Calculated properties

DFT-r2SCAN gives an In atom (bonded to 5 O; 3.06 Å from the defect) at interstitial H (charge +1; as a hydroxyl; nearest metals In at 2.6 Å, Zn at 2.7 Å, In at 2.8 Å, Ga at 3.0 Å and In at 3.1 Å) in low-density non-crystalline InGaZnO$_4$ (mass density 5.53 g/cm³) (remark: not checked against measurements; a learned potential made the glass; without the cell's charged background, about 0.2 eV higher per unit of positive charge; with the core hole its sign may differ) an initial-state contribution to the In 1s binding energy shift from the average over In atoms in the defect-free film of 0.33 eV and an In 1s binding energy shift in the initial-state approximation, relative to the same atom without the defect of 0.12 eV.